| Crystal | System | Functional | Remark | Result |
|---|---|---|---|---|
| amorphous SiO2 with 4.1 Si-CH3 per nm² | one impact of a neutral 25 eV H atom, incident along the normal, aimed at a point 0.1 Å from the highest Si atom, on a line that passes 1.28 Å from H 1.7 Å above the top and 1.40 Å from C 0.8 Å above the top, slab at 0 K, at the moment of the greatest force on the projectile | r²SCAN | not checked against measurements; the pseudopotentials make the closest collision's repulsion too low; one trajectory, not a mean; a learned potential made the glass | E_pot − E_pot(slab at rest, projectile at ∞) 23.45 eV |
| amorphous gallium zinc oxide with an atomic Ga:Zn ratio of 2:1 | Ga atom (bonded to 4 O; 2.36 Å from the defect) at interstitial H (charge -1; as a hydroxyl; nearest metals Ga at 2.4 Å, Ga at 2.6 Å, Ga at 2.9 Å, Zn at 3.0 Å and Ga at 3.1 Å) | r²SCAN | not checked against measurements; a learned potential made the glass; metals trap two of the electrons; without the cell's charged background, about 0.2 eV higher per unit of positive charge; with the core hole its sign may differ | initial-state chemical shift of the Ga 1s binding energy from its mean in the defect-free film 0.43 eV; initial-state ΔBE(Ga 1s) vs. the same atom without the defect 0.12 eV |